First-principles data

r²SCAN gives Ga5MoHf2 (space group I4/mmm, #139) a Mo NQCC (absolute value) of 3.82 MHz and a highest-frequency Mo NQR line of 1.15 MHz.

r²SCAN predicts that La2Pd2Si (space group C2/c) has a Pd NQCC (absolute value) of 354 MHz, a highest-frequency Pd NQR line of 106 MHz, an EFG tensor eigenvalue Vzz for Si of 1.72 ×10²¹ V/m² and an EFG asymmetry (Si) of 0.08.

r²SCAN gives tetragonal copper manganese arsenide (space group P4/nmm, #129) a Cu NQCC (absolute value) of 3.12 MHz, a highest-frequency Cu NQR line of 1.56 MHz, an EFG tensor eigenvalue Vzz for As of 1.60 ×10²¹ V/m², an EFG asymmetry (As) of 0.00, an As NQCC (absolute value) of 12.0 MHz and a highest-frequency As NQR line of 6.00 MHz.

r²SCAN gives In5Pd2Ba (space group Immm, #71) a Pd NQCC (absolute value) of 12.1 MHz and a highest-frequency Pd NQR line of 3.62 MHz.

r²SCAN gives Al2Ga2AgCa (space group P-3m1, #164) an Al NQCC (absolute value) of 7.88 MHz and a highest-frequency Al NQR line of 2.36 MHz.

r2SCAN+rVV10 gives Ga2PtI6Cl2 (space group C2/m, #12) a Cl NQCC (absolute value) of 38.4 MHz and a highest-frequency Cl NQR line of 19.2 MHz.

r²SCAN predicts that AuScBa (space group P4/nmm, #129) has a Sc NQCC (absolute value) of 11.6 MHz and a highest-frequency Sc NQR line of 2.49 MHz.

r2SCAN+rVV10 predicts that Ba2SrSiO (space group P4/mmm) has an O NQCC (absolute value) of 1.21 MHz and a highest-frequency O NQR line of 0.364 MHz.

r2SCAN+U gives CaNpZrO6 (space group P-31c) a Zr NQCC (absolute value) of 33.0 MHz, a highest-frequency Zr NQR line of 9.91 MHz, an EFG tensor eigenvalue Vzz for O of 2.43 ×10²¹ V/m², an EFG asymmetry (O) of 0.67, an O NQCC (absolute value) of 1.51 MHz and a highest-frequency O NQR line of 0.420 MHz.

r2SCAN+U gives CrMnGeF6 (space group Cc, #9) a Cr NQCC (absolute value) of 4.56 MHz, a highest-frequency Cr NQR line of 2.32 MHz, an EFG tensor eigenvalue Vzz for Ge of -15.8 ×10²¹ V/m², an EFG asymmetry (Ge) of 0.12, a Ge NQCC (absolute value) of 74.9 MHz and a highest-frequency Ge NQR line of 12.5 MHz.

r²SCAN predicts that MoIn6O12 (space group R-3, #148) has a Mo NQCC (absolute value) of 1.72 MHz and a highest-frequency Mo NQR line of 0.517 MHz.

r2SCAN+rVV10 gives Tl3InSb2Se6 (space group C2/m) a Sb NQCC (absolute value) of 4.01 MHz and a highest-frequency Sb NQR line of 1.14 MHz.

r²SCAN predicts that BiCuYb (space group P6_3/mmc, #194) has a Bi NQCC (absolute value) of 198 MHz and a highest-frequency Bi NQR line of 33.1 MHz.

r²SCAN predicts that AlIn2Au4Sr2 (space group I4/mmm, #139) has an Al NQCC (absolute value) of 11.4 MHz and a highest-frequency Al NQR line of 3.41 MHz.

r²SCAN gives Eu2MgVO6 (space group C2/m) a V NQCC (absolute value) of 1.19 MHz and a highest-frequency V NQR line of 0.235 MHz.

r²SCAN gives AlInMo4C2 (space group P-6m2, #187) an Al NQCC (absolute value) of 14.0 MHz, a highest-frequency Al NQR line of 4.21 MHz and an EFG tensor eigenvalue Vzz for C of -0.01 ×10²¹ V/m².

r²SCAN predicts that InPt2LaSi (space group P4/nmm, #129) has an In NQCC (absolute value) of 100 MHz, a highest-frequency In NQR line of 16.7 MHz, an EFG tensor eigenvalue Vzz for Si of -1.43 ×10²¹ V/m² and an EFG asymmetry (Si) of 0.00.

r²SCAN predicts that AlCa6N5 (space group P6_3/mcm, #193) has an Al NQCC (absolute value) of 28.4 MHz and a highest-frequency Al NQR line of 8.52 MHz.

r²SCAN gives indium oxyfluoride (InOF) (space group Fddd, #70) an O NQCC (absolute value) of 0.778 MHz, a highest-frequency O NQR line of 0.228 MHz, an EFG tensor eigenvalue Vzz for F of 11.2 ×10²¹ V/m² and an EFG asymmetry (F) of 0.16.

r²SCAN predicts that Zn3RuMg2 (space group R-3m, #166) has a Ru NQCC (absolute value) of 48.9 MHz, a highest-frequency Ru NQR line of 14.7 MHz, an EFG tensor eigenvalue Vzz for Zn of -11.0 ×10²¹ V/m², an EFG asymmetry (Zn) of 0.04, a Zn NQCC (absolute value) of 32.6 MHz and a highest-frequency Zn NQR line of 9.77 MHz.

r²SCAN predicts that Zn3Rb2S4 (space group Ibam, #72) has a S NQCC (absolute value) of 6.11 MHz and a highest-frequency S NQR line of 3.38 MHz.

r²SCAN gives La2PdCu (space group P21/m) a Cu NQCC (absolute value) of 19.3 MHz and a highest-frequency Cu NQR line of 10.1 MHz.

r²SCAN predicts that Ir2Rh3La2B4 (space group Fmmm, #69) has a B NQCC (absolute value) of 0.435 MHz and a highest-frequency B NQR line of 0.225 MHz.

r2SCAN+rVV10 gives InMgKCl6 (space group P-31c, #163) a Mg NQCC (absolute value) of 0.108 MHz, a highest-frequency Mg NQR line of 0.032 MHz, an EFG tensor eigenvalue Vzz for In of 0.30 ×10²¹ V/m², an EFG asymmetry (In) of 0.00, an In NQCC (absolute value) of 5.68 MHz and a highest-frequency In NQR line of 0.947 MHz.

r2SCAN+rVV10 gives CsAg3Cl4 (space group Cmmm) a Cl NQCC (absolute value) of 16.5 MHz and a highest-frequency Cl NQR line of 9.47 MHz.

r²SCAN gives Zn2IrNi (space group P4/mmm, #123) a Zn NQCC (absolute value) of 13.4 MHz and a highest-frequency Zn NQR line of 3.77 MHz.

r²SCAN predicts that Mn3Ni2Si (space group Fd-3m) has a Ni NQCC (absolute value) of 11.1 MHz, a highest-frequency Ni NQR line of 5.54 MHz, an EFG tensor eigenvalue Vzz for Si of -3.61 ×10²¹ V/m² and an EFG asymmetry (Si) of 0.21.

r2SCAN+U+rVV10 gives CsGeVCl6 (space group P312, #149) a Ge NQCC (absolute value) of 4.75 MHz, a highest-frequency Ge NQR line of 0.792 MHz, an EFG tensor eigenvalue Vzz for V of 7.05 ×10²¹ V/m², an EFG asymmetry (V) of 0.00, a V NQCC (absolute value) of 8.86 MHz and a highest-frequency V NQR line of 1.90 MHz.

r2SCAN+rVV10 gives Yb2CaSbBr3 (space group P4/mmm, #123) a Sb NQCC (absolute value) of 0.066 MHz and a highest-frequency Sb NQR line of 0.020 MHz.

r2SCAN+U predicts that manganese(III) hydrogen pyrophosphate (MnHP2O7) (space group P2_1/c, #14) has a H NQCC (absolute value) of 0.167 MHz and a highest-frequency H NQR line of 0.129 MHz.

r²SCAN predicts that Sc2Mn3Si (space group P63/mmc) has a Mn NQCC (absolute value) of 27.1 MHz, a highest-frequency Mn NQR line of 7.40 MHz, an EFG tensor eigenvalue Vzz for Si of -1.36 ×10²¹ V/m² and an EFG asymmetry (Si) of 0.60.

r²SCAN gives SnIn2Rb2O6 (space group C2/m, #12) an In NQCC (absolute value) of 149 MHz, a highest-frequency In NQR line of 24.8 MHz, an EFG tensor eigenvalue Vzz for Sn of 6.77 ×10²¹ V/m² and an EFG asymmetry (Sn) of 0.08.